DFT results

r²SCAN-L run on Mg5SSe4 (Immm), at 8 GPa finished: volume = 18 Å³ per atom
HSE06 run on Al3NiRu2 (P-3m1, trigonal), ε_biax = +1.5% in the (0001) plane (remark: without LO-TO splitting) finished: highest zone-center phonon = 368 cm⁻¹
BLYP run on Al3NP2 (P63mc) finished: volume = 18 Å³ per atom
r2SCAN run on PbN3Cl (P21/m, monoclinic) finished: volume = 17 Å³ per atom
rVV10 run on VTaB4 (P6/mmm, hexagonal) finished: formation energy = -0.6 eV per atom
PET-OMat-S (machine-learned potential) run on Hg4STe3 (R3m, rhombohedral) finished: shear modulus (Hill average) = 13.52 GPa, Young's modulus (Hill average) = 35.97 GPa, elastic constant C11 = 57.15 GPa, elastic constant C12 = 24.74 GPa, elastic constant C13 = 23.35 GPa, elastic constant C33 = 60.76 GPa
HSE06 run on Ga2Ti2La (I4/mmm, tetragonal), at the lattice parameters of LaSc2Ga2 (remark: doubtful) finished: lowest optical phonon at the zone centre (negative if imaginary) = 89.26 cm⁻¹
HISS run on Cu2BaAs2 (P4/nmm, tetragonal) finished: calculated band gap = 0.0 eV
r2SCAN run on Bi2Pb4O (I4/mmm, tetragonal) finished: density = 10.17 g/cm³, mean distance to the nearest neighbour = 2.776 Å, lattice constant a = 4.963 Å, lattice constant c = 16.74 Å, mean distance from the Pb site to its first shell of neighbours = 2.557 Å
PET-OMat-S (machine-learned potential) run on GeSi4C (Imm2, orthorhombic) finished: volume = 17 Å³ per atom
PBEsol+D3(BJ) run on GeF4 (I-43m), at 6 GPa finished: volume = 12 Å³ per atom
GFN1-xTB (tight binding) run on SnSi4C5 (I-4, tetragonal) finished: calculated band gap = 2.0 eV